Cu2ZnSnS4 [I-42m], Zr substituting for Cu, 1 in 10 by AM05 (remark: doubtful) → net spin moment of the cell 0.342 μB, largest spin moment on one atom 0.075 μB
monoclinic ZrO2 (zirconia) [C2/m], (010) surface plane, thickness t = 11.8 Å by HSE06 → computed band gap 5.42 eV; vs expt.: bulk ZrO2 (phase not stated): band gap 5.8 eV
rhombohedral AgBa6N [R-3], C_i×, 32-atom supercell, referenced to the pure elements by GAM (remark: doubtful: it includes the strain energy of another functional's geometry) → formation energy -0.11 eV
hexagonal CGaNbTi [P-6m2], Hf_Nb, substitution level 1/8 by r2SCAN+SOC (remark: doubtful: it includes the strain energy of another functional's geometry) → substitution energy -0.27 eV
orthorhombic AgCu3O4 [Fmmm] by HSE06 → density of states within about 0.4 eV of the Fermi level 0.272 states/eV per atom, shear modulus (Hill average) 17.60 GPa, Young's modulus (Hill average) 50.63 GPa, highest zone-centre vibration of the computed cell 558.3 cm⁻¹, energy of mixing from AgO and CuO in the P42/mmc structure -42.69 meV/atom, Poisson's ratio (Hill average) 0.438
trigonal AlCoIr2(11-20) slab [P3m1], thickness t = 5.4 Å by r2SCAN (remark: doubtful) → surface energy 2.46 J/m²
orthorhombic AlGaIrZr [Cmc21] by SevenNet-l3i5 (machine-learned potential) → volume 17.1 Å³ per atom
monoclinic AsCdCs2H(100) slab [P21/m], thickness t = 7.2 Å by PBEsol → computed smallest direct gap 1.453 eV
orthorhombic ordered ZrIn0.5Al0.5(110) slab [Pmmm], thickness t = 5.0 Å by PET-OMat-S (machine-learned potential) → surface energy 1.28 J/m²
TiNb3C2N2 [R3m], neutral Ti vacancy, 32-atom cell, from the pure elements by r2SCAN → formation energy 4.92 eV
monoclinic Ag2GeHgS3Te(010) slab [Cm], thickness t = 8.0 Å by r2SCAN+D3(BJ) → electron affinity 4.24 eV
Nb2CuC [P63/mmc], (11-20) surface, 4.7 Å film by r2SCAN+SOC (remark: doubtful: it includes the strain energy of another functional's geometry) → surface energy 2.41 J/m²
monoclinic I6InY [C2], 2D slab, number of layers: 2 by HSE06+D3 → computed smallest direct gap 2.723 eV
monoclinic ordered Hf0.25Zr0.5Ti0.25O2 [C2/m], F_O (next to 1 Hf and 2 Zr), substitution level 1/24 by r2SCAN → lattice constant a 9.592 Å, lattice constant b 6.389 Å, lattice constant c 4.816 Å, mean distance from the doped site to its 3 nearest neighbours 2.200 Å, change in volume per atom 1.149 %
NbRu2Fe [P4/mmm], (110) surface, 11.0 Å film by mBEEF (remark: doubtful: it includes the strain energy of another functional's geometry) → surface energy 2.30 J/m²
orthorhombic AlO4W [Cmmm], Sb_W, substitution level 1/4 by vdW-DF-cx → substitution energy 3.36 eV
CoCrO4 [Cmcm], (110) surface, 8.9 Å film by r2SCAN → magnetic moment 0.67 μB per atom
YbRu2P2 [I4/mmm] by r2SCAN → lattice constant a 4.031 Å, lattice constant c 9.583 Å
orthorhombic SrSnO3 (strontium stannate) [Imma] by LAK → median energy of the optical transitions 9.668 eV
tetragonal HfMgPt2Sb2(110) slab [I-42d], thickness t = 4.5 Å by PET-MAD-S 1.6 (machine-learned potential) → surface energy 1.22 J/m²
monoclinic S3Sn2TaTe3 [Cm] by r2SCAN+D3(BJ) → density of states within about 0.4 eV of the Fermi level 0.376 states/eV per atom
tetragonal Ge3IrSr(100) slab [I4mm], thickness t = 6.7 Å by r2SCAN+SOC → work function 3.89 eV
tetragonal AuBa2GeIr [P4/nmm] by PBEsol → formation energy -0.55 eV per atom
Pb2Sn4SSe5 [P1], Bi substituting for Se (site 3 of 5), 1 in 10 by AM05 (remark: doubtful: it includes the strain energy of another functional's geometry) → substitution energy 1.67 eV
monoclinic C3Hf2Nb2(001) slab [C2/m], thickness t = 16.0 Å by PBEsol → density of states within about 0.2 eV of the Fermi level 0.499 states/eV per atom
B2 rhodium aluminide, Li_Al, substitution level 1/16 by PBEsol → substitution energy 0.61 eV
Ba2MgS2I2 [I4/mmm] by PBEsol+D3 → hole mass (harmonic mean over directions) 0.837 m_e, shear modulus (Hill average) 22.67 GPa, Young's modulus (Hill average) 57.78 GPa, elastic constant C11 82.88 GPa, elastic constant C12 30.75 GPa, elastic constant C13 21.23 GPa
trigonal ordered Mg0.5Cd0.25Zn0.25S [P3m1], Mg_i×, 48-atom supercell, referenced to the pure elements by PBEsol → formation energy 1.14 eV
Pd2CuAl [I4/mmm] by PBEsol (remark: without LO-TO splitting) → highest zone-center phonon 282 cm⁻¹
tetragonal CaNNiP [P4/nmm] by r2SCAN → density of states within about 0.2 eV of the Fermi level 0.378 states/eV per atom
orthorhombic Mg14SnY [Amm2] by HSE06 → density of states within about 0.4 eV of the Fermi level 0.402 states/eV per atom
InAu7Ge2 [I4/mmm], (100) surface, 6.5 Å film by r2SCAN → density of states within about 0.2 eV of the Fermi level 0.337 states/eV per atom